Computed values

BiO2Tl (C2/c, monoclinic)
functional: DFT (r2SCAN)
magnetic moment: 0.00 Bohr magnetons per atom

GePt5Sn (P4/mmm, tetragonal)
functional: DFT (r2SCAN)
ΔHf: -0.42 eV/atom

TiMo2 (P-3m1)
functional: r2SCAN, from the Fermi surface
mean plasma energy ħω_p: 5.97 eV

AgLi2Pb (Fm-3m, cubic)
functional: linear response in PBEsol
electron-phonon interaction constant λ: 0.73